First-principles data

According to LAK with a full core hole on r2SCAN geometries, an O atom (neighbours Ga at 1.84 Å (which has 4 O), Zn at 1.95 Å (4 O), In at 2.07 Å (5 O)) in a-InGaZnO4 (sample 2, generated by quenching, no defect introduced, smeared by 1 eV, energy axis anchored to the peak position measured for ZnO) (remark: such values missed their lab check; a learned potential made the glass) has an O K-edge onset energy (σ = 0.25 Mb) of 531.89 eV, an absorption-weighted mean photon energy ⟨E⟩ at the O K edge from 528 to 548 eV of 538.80 eV, a X-ray absorption peak energy Ep (O K edge, 1st of 4 peaks) of 534.6 eV, an O K-edge absorption peak energy (2nd of 4 peaks) of 537.9 eV, a photon energy at the 3rd of 4 O K-edge absorption maxima of 543.9 eV and an E_peak (O K-edge XAS, peak 4 of 4) of 547.2 eV.